DFT results

* α-cristobalite SiO₂(101) surface with 4.9 single silanol groups/nm², reaction O-H* + SiH2(NMe2)2 → O-SiH2(NMe2)* + HNMe2 (first ligand exchange), 1.63 nm² cell: r2SCAN+rVV10 (remark: other bonds change too; the saddle may be that of another motion) zero-point correction to the activation barrier (from an intermediate) -0.09 eV, ΔZPE (separated reactants → transition state) 0.10 eV
* hydroxylated (0001) surface of α-Al₂O₃ with a bridging OH density of 15.3 nm⁻², reaction O-H* + [Cu(iPr-amd)]2 → O-Cu2(iPr-amd)* + HiPr-amd (first ligand exchange; iPr-amd = N,N'-diisopropylacetamidinato), 1.37 nm² cell: r2SCAN+rVV10 difference in zero-point energy between the transition state and the adsorbed state -0.06 eV, ZPE(TS) − ZPE(separated reactants) -0.07 eV, change in zero-point energy on adsorption, before reaction -0.02 eV, ZPE(separated products) − ZPE(separated reactants) 0.01 eV
* otherwise uncovered (101̄0) surface of AlN, reaction Ga(CH3)3(g) + NH2* → NH(Ga(CH3)2)* + CH4(g) (exchange with a surface group; the two bonds swap partners) at a surface Al atom, a neighbouring N bears H, 1.23 nm² cell: r2SCAN+rVV10 (remark: other bonds change too; the reference surface relaxed to a lower form; the surface rearranged as it relaxed) zero-point correction to the reaction barrier measured from an intermediate state -0.14 eV, ZPE(TS) − ZPE(separated reactants) -0.09 eV, ZPE(separated products) − ZPE(separated reactants) -0.04 eV
* otherwise H-terminated Si(110), reaction GeCl4(g) → GeCl3* + Cl* (dissociative adsorption) at two top atoms that face each other across a trough (bare Si and bare Si), 1.25 nm² cell: r2SCAN+rVV10 difference in zero-point energy between the transition state and the adsorbed state -0.02 eV, ZPE(TS) − ZPE(separated reactants) -0.01 eV, change in zero-point energy on adsorption, before reaction 0.01 eV, difference in zero-point energy between the product and the separated reactants (product minus reactants) 0.04 eV
* fluorinated TiO₂(101) (anatase) bearing 5.2 terminal F/nm² and 5.2 bridging F/nm², etch step *TiF2 + HCl(g) → *TiF2-Cl + H (on 1 O) (HCl splitting its H-Cl bond), 1.16 nm² cell: r2SCAN+rVV10 change in zero-point energy from the adsorbed reactant to the transition state 0.00 eV, ΔZPE (separated reactants → TS) 0.02 eV, change in zero-point energy upon adsorption, before reaction 0.02 eV, ΔE_ZPE for forming the product from the separated reactants 0.15 eV
* (001)-(2×1) surface of Ge, clean away from the reaction site, reaction AlCl2* → AlCl* + Cl* (decomposition of an adsorbed fragment; the group's Cl moves to a surface Ge atom that is bonded to its site, and its Al atom bonds to a surface Ge atom that is two bonds from its site) at neighbouring atoms of two dimers in one row (Ge-AlCl2 and Ge-Cl), 2.56 nm² cell: r2SCAN+rVV10 (remark: the surface rearranged as it relaxed) ZPE contribution to the activation energy -0.01 eV
* Cl-terminated m-HfO₂(1̄11) (9.2 Cl nm⁻²), ligand transfer Cl* + SiI(CH3)3 → I* + SiCl(CH3)3, which hands I to a top Hf atom (originally bonded to 4 O and 3 Cl), 1.31 nm² cell: r2SCAN+rVV10 (remark: includes the strain of a crowded layer) ZPVE correction to the activation barrier from the adsorbed state 0.01 eV, ΔZPE of the transition state relative to the separated reactants 0.03 eV, ZPVE correction to the adsorption energy before reaction 0.02 eV
* β-Si₃N₄(0001) surface with 6.0 Cl atoms and 6.0 NH groups per nm², etch step (*N)2(*NH)SiCl + HCl(g) + H2O(g) → (*N)2SiCl2···*NH2 + H2O(g) (HCl adding across the Si-N back bond (to *NH), with H2O as the proton's relay), 1.50 nm² cell: r2SCAN+rVV10 change in zero-point energy from the adsorbed reactant to the transition state 0.15 eV, ΔZPE (separated reactants → TS) 0.27 eV, zero-point contribution to the pre-reaction co-adsorption energy of the two molecules 0.12 eV, ΔE_ZPE (separated reactants → separated products) 0.17 eV